DFT results

PbZn₁₅Be₁₆Se₃₂ (I4̄, #82) by B3LYP -> net magnetization 0.00 μB per atom
SrTe₂ (Pa3̄, #205) by r2SCAN+rVV10 -> net magnetization 0.00 μB per atom
Mg3Nb6O11 (P-3m1) by r2SCAN+rVV10 -> net magnetization 0.00 μB per atom
Sn₅Se₇ (C2/m, #12) by GGA-PBEsol -> net magnetization 0.00 μB per atom
Cs(NO3)2 (C2/c) by r²SCAN (remark: the magnetic order is undecided) -> net magnetization 0.11 μB per atom
Zn3TeS2 (Cmc21) by r²SCAN -> net magnetization 0.00 μB per atom
vanadium oxymonochloride (VOCl) (Pmmn, #59) by r2SCAN+U+rVV10 -> net magnetization 0.00 μB per atom
LaIn₂Bi (P4/mmm, #123) by r2SCAN+rVV10 -> net magnetization 0.00 μB per atom
Te₂SeO₇ (Pmn2₁, #31) by r2SCAN+rVV10 -> net magnetization 0.00 μB per atom
PrNi3Ge2 (C2/m) by r²SCAN (remark: 4f moments left out; the magnetic order is undecided) -> net magnetization 0.08 μB per atom
Ca₇Ni₁₂MnO₃₂ (Cm, #8) by r2SCAN+U (remark: the magnetic order is undecided) -> net magnetization 0.10 μB per atom
BaSnS3 (Pnma) by r²SCAN -> net magnetization 0.00 μB per atom
Ti₁₅TcS₃₂ (Cm, #8) by r2SCANh (remark: the magnetic order is undecided) -> net magnetization 0.06 μB per atom
MgAg₃Au₂ (R32, #155) by r²SCAN -> net magnetization 0.00 μB per atom
defect chalcopyrite zinc gallium telluride by HSE -> net magnetization 0.00 μB per atom
ScAlCO (P63mc) by r²SCAN -> net magnetization 0.00 μB per atom
Er₃Pd₈Sb₄ (Fm3̄m, #225) by r²SCAN (remark: 4f moments left out) -> net magnetization 0.00 μB per atom
ordered Sn₀.₅Ge₀.₂₅Si₀.₂₅ (I4̄2d, #122) by HSEsol -> net magnetization 0.00 μB per atom
AgSn4Se8 (R-3m) by r2SCAN+rVV10 -> net magnetization 0.00 μB per atom
Rb2Te3 (Pnma) by r2SCAN+rVV10 -> net magnetization 0.00 μB per atom
Sr₄HfSn₅O₁₆ (Cm, #8) by r2SCANh -> net magnetization 0.00 μB per atom
TiMoN₂ (P6₃/mmc, #194) by HSE -> net magnetization 0.12 μB per atom
Cu₄Hg₈AuGa₃S₁₆ (I4̄, #82) by r²SCAN -> net magnetization 0.00 μB per atom
In₄SnSe₄ (Pa3̄, #205) by HSE06+D3 -> net magnetization 0.00 μB per atom